First-principles data

[r2SCAN+rVV10 with HSE06 band edges] NbB(111) on rhombohedral InSe(0001) (remark: this method failed a lab check: a barrier's change between two metals on one substrate): electron barrier = 0.543 eV, hole barrier = 0.581 eV